Simulation summary

According to r2SCAN+D3(BJ), TiSn<sub>3</sub>S<sub>6</sub>Te<sub>2</sub> in No. 156 (-1.5% strain applied along the [11-20] axis) has a mean transverse strain ε<sub>trans</sub> of 0.396 %.

At the PBEsol level, Hf2Mn3Fe in R-3m (-1% uniaxial strain along [0001]) shows a mean transverse strain ε<sub>trans</sub> of 0.347 %.

At the r2SCAN level, Na<sub>3</sub>In<sub>2</sub>GaO<sub>6</sub> in No. 162 (-2% strain applied along the [0001] axis) shows a mean transverse strain ε<sub>trans</sub> of 0.127 %.

According to r2SCAN, InGa<sub>5</sub>B<sub>2</sub>Sb<sub>8</sub> in No. 160 (-3% strain applied along the [11-20] axis) has a mean transverse strain ε<sub>trans</sub> of 0.673 %.

At the r2SCAN level, B<sub>4</sub>P<sub>2</sub>AsSb in No. 115 (-1.5% strain applied along the [001] axis) shows a mean transverse strain ε<sub>trans</sub> of 0.302 %.

At the r2SCAN level, V<sub>2</sub>Pt<sub>3</sub>Zn in No. 123 (-1.5% strain applied along the [001] axis) shows a mean transverse strain ε<sub>trans</sub> of 0.446 %.

According to HSE06, BaMgAg<sub>2</sub>V<sub>2</sub>O<sub>8</sub> in No. 147 (+0.75% strain applied along the [1-100] axis) has a mean transverse strain ε<sub>trans</sub> of -0.262 %.

According to HSE06+D3, CdI2-type silicon disulfide (-1% strain applied along the [11-20] axis) has a mean transverse strain ε<sub>trans</sub> of 0.159 %.

At the r2SCAN+rVV10 level, TiWS<sub>2</sub>Te<sub>2</sub> in No. 187 (-2% strain applied along the [11-20] axis) shows a mean transverse strain ε<sub>trans</sub> of 0.508 %.

At the r2SCAN level, Ga<sub>2</sub>AlAsSb<sub>2</sub> in No. 156 (+1.5% strain applied along the [0001] axis) shows a mean transverse strain ε<sub>trans</sub> of -0.285 %.

According to r2SCAN, InAl<sub>6</sub>N<sub>7</sub> in No. 160 (+0.5% strain applied along the [0001] axis) has a mean transverse strain ε<sub>trans</sub> of -0.083 %.

At the r2SCAN+D3(BJ) level, 2H-tungsten disulphide (+1% strain applied along the [11-20] axis) shows a mean transverse strain ε<sub>trans</sub> of -0.177 %.